formula & symmetry & case & functional & remark & result \\
\hline
ordered Ga$_{0.25}$Al$_{0.75}$P & P$\bar{4}$3m & Cr substituting for Ga (Cr$_{\mathrm{Ga}}$), ordered alloy & DD-RSH-CAM & this method missed its lab check on levels & ZPL (e⁻ capture at q = 0) 1.39 eV; relaxation energy for electron capture in charge state 0 0.25 eV; average phonon energy for electron capture in charge state 0 41 meV; HR factor S, lower limit (e⁻ capture, charge state 0) 6.0; classical barrier for nonradiative electron capture in the 0 charge state 1.30 eV; photoluminescence peak energy for radiative recombination of a conduction-band electron with the defect in charge state 0 1.14 eV \\
ordered In$_{0.25}$Al$_{0.75}$P & P$\bar{4}$3m & Ce substituting for In (Ce$_{\mathrm{In}}$), ordered alloy & r2SCAN with HSE06 band edges & not checked against measurements & ZPL (e⁻ capture at q = +1) 1.80 eV; relaxation energy for electron capture in charge state +1 0.18 eV; average phonon energy for electron capture in charge state +1 44 meV; HR factor S, lower limit (e⁻ capture, charge state +1) 4.1; classical barrier for nonradiative electron capture in the +1 charge state 3.59 eV; PL band width W(300 K) for electron capture by the +1 state 0.25 eV \\
MgZn3Se4 & P-43m & Bi on Zn's site, an ordered alloy & DD-RSH-CAM & a lower state may be missing & zero-phonon transition energy for hole capture by the q = 0 defect 2.53 eV; structural relaxation energy after a defect of charge 0 captures a hole 0.81 eV; average phonon energy ⟨ħω⟩ for hole trapping at a defect of charge 0 16 meV; HR factor S, lower limit (h⁺ capture, charge state 0) 51.6; crossing-point barrier for nonradiative multiphonon hole capture by the center in charge state 0 0.91 eV; emission maximum assuming radiative hole capture by a center of charge 0 1.72 eV \\
hafnon (hafnium silicate) & - & Na substituting for Si (Na$_{\mathrm{Si}}$) & r2SCAN with HSE06 band edges & an unsure finite-size correction & ZPL (e⁻ capture at q = -2) 4.58 eV; relaxation energy for electron capture in charge state -2 1.62 eV; average phonon energy for electron capture in charge state -2 74 meV; classical barrier for nonradiative electron capture in the -2 charge state 1.35 eV; PL band width W(300 K) for electron capture by the -2 state 0.86 eV \\
hexagonal La2O3 & P-3m1 & Cu on La's site & DD-RSH-CAM & this method missed its lab check on levels & zero-phonon transition energy for hole capture by the q = -2 defect 4.07 eV; structural relaxation energy after a defect of charge -2 captures a hole 1.66 eV; average phonon energy ⟨ħω⟩ for hole trapping at a defect of charge -2 39 meV; HR factor S, lower limit (h⁺ capture, charge state -2) 42.6; crossing-point barrier for nonradiative multiphonon hole capture by the center in charge state -2 0.88 eV; emission maximum assuming radiative hole capture by a center of charge -2 2.41 eV \\
ordered In$_{0.5}$Al$_{0.5}$P & P$\bar{4}$m2 & Zr substituting for In (Zr$_{\mathrm{In}}$) & DFT-HSE06 & a lower state may be missing; this method missed its lab check on levels & zero-phonon transition energy for hole capture by the q = 0 defect 1.47 eV; structural relaxation energy after a defect of charge 0 captures a hole 0.16 eV; average phonon energy ⟨ħω⟩ for hole trapping at a defect of charge 0 41 meV; HR factor S, lower limit (h⁺ capture, charge state 0) 3.9; crossing-point barrier for nonradiative multiphonon hole capture by the center in charge state 0 2.71 eV; emission maximum assuming radiative hole capture by a center of charge 0 1.31 eV \\
AsGeSe & Pnna & B interstitial (B$_{\mathrm{i}}$) & DD-RSH-CAM & a lower state may be missing; the guest may have taken a host atom's site; a charge may not be stable; this method missed its lab check on levels & zero-phonon transition energy for hole capture by the q = 0 defect 1.38 eV; structural relaxation energy after a defect of charge 0 captures a hole 0.89 eV \\
Ga7AlAs8 & F-43m & interstitial B, an ordered alloy & r2SCAN with HSE06 band edges & a lower state may be missing & zero-phonon transition energy for hole capture by the q = -1 defect 1.06 eV; structural relaxation energy after a defect of charge -1 captures a hole 0.29 eV; luminescence band width at 300 K for capture of a hole by the defect with charge -1 0.30 eV \\
ordered Mg$_{0.125}$Zn$_{0.875}$Se & F$\bar{4}$3m & Pt interstitial (Pt$_{\mathrm{i}}$), ordered alloy & r2SCAN with HSE06 band edges & a lower state may be missing & ZPL (e⁻ capture at q = +1) 1.78 eV; relaxation energy for electron capture in charge state +1 0.21 eV; average phonon energy for electron capture in charge state +1 26 meV; HR factor S, lower limit (e⁻ capture, charge state +1) 8.1; classical barrier for nonradiative electron capture in the +1 charge state 2.89 eV; PL band width W(300 K) for electron capture by the +1 state 0.26 eV \\
ordered In$_{0.125}$Al$_{0.875}$N & Cm & Pt substituting for Al (Pt$_{\mathrm{Al}}$), atomically ordered alloy, substitution at the 2a Wyckoff site, 4 neighbouring N atoms, average site–N distance 1.91 Å & r2SCAN with HSE06 band edges & - & zero-phonon transition energy for hole capture by the q = -1 defect 2.64 eV; structural relaxation energy after a defect of charge -1 captures a hole 0.54 eV; average phonon energy ⟨ħω⟩ for hole trapping at a defect of charge -1 70 meV; HR factor S, lower limit (h⁺ capture, charge state -1) 7.6; crossing-point barrier for nonradiative multiphonon hole capture by the center in charge state -1 2.07 eV; luminescence band width at 300 K for capture of a hole by the defect with charge -1 0.49 eV \\
rhombohedral lanthanum aluminate & R$\bar{3}$c & Gd substituting for Al (Gd$_{\mathrm{Al}}$) & r2SCAN with HSE06 band edges + a polaron self-interaction correction & - & ZPL (e⁻ capture at q = +1) 4.60 eV; relaxation energy for electron capture in charge state +1 1.31 eV; average phonon energy for electron capture in charge state +1 58 meV; HR factor S, lower limit (e⁻ capture, charge state +1) 22.5; classical barrier for nonradiative electron capture in the +1 charge state 2.06 eV; PL band width W(300 K) for electron capture by the +1 state 0.72 eV \\
2H-molybdenum diselenide & - & Be substituting for Mo (Be$_{\mathrm{Mo}}$) & DFT-HSE06 & - & zero-phonon transition energy for hole capture by the q = -2 defect 1.05 eV; structural relaxation energy after a defect of charge -2 captures a hole 0.05 eV; emission maximum assuming radiative hole capture by a center of charge -2 0.99 eV; luminescence band width at 300 K for capture of a hole by the defect with charge -2 0.12 eV \\
monoclinic arsenic triselenide & P2$_{1}$/c & Gd substituting for As (Gd$_{\mathrm{As}}$), 4e position, CN = 3 (Se), average neighbour distance 2.42 Å & r2SCAN+rVV10 with HSE06 band edges & - & ZPL (e⁻ capture at q = +2) 1.46 eV \\
zinc-blende boron phosphide & F$\bar{4}$3m & Pt interstitial (Pt$_{\mathrm{i}}$) & DD-RSH-CAM & a lower state may be missing; this method missed its lab check on levels & ZPL (e⁻ capture at q = +1) 1.54 eV \\
ordered Mg$_{0.75}$Cd$_{0.25}$Te & P$\bar{4}$3m & Sb substituting for Te (Sb$_{\mathrm{Te}}$), ordered alloy & DD-RSH-CAM & this method missed its lab check on levels & ZPL (e⁻ capture at q = 0) 2.13 eV; relaxation energy for electron capture in charge state 0 0.45 eV; average phonon energy for electron capture in charge state 0 25 meV; HR factor S, lower limit (e⁻ capture, charge state 0) 18.3; classical barrier for nonradiative electron capture in the 0 charge state 1.57 eV; photoluminescence peak energy for radiative recombination of a conduction-band electron with the defect in charge state 0 1.68 eV \\
Al$_{3}$N$_{4}$Y & Cm & vanadium substituting for Al, atomically ordered alloy, substitution at the 2a Wyckoff site, 4 neighbouring N atoms, average site–N distance 1.95 Å & DFT-HSE06 & this method missed its lab check on levels & zero-phonon transition energy for hole capture by the q = 0 defect 1.90 eV; structural relaxation energy after a defect of charge 0 captures a hole 0.78 eV; average phonon energy ⟨ħω⟩ for hole trapping at a defect of charge 0 79 meV; HR factor S, lower limit (h⁺ capture, charge state 0) 9.8; crossing-point barrier for nonradiative multiphonon hole capture by the center in charge state 0 0.40 eV; emission maximum assuming radiative hole capture by a center of charge 0 1.12 eV \\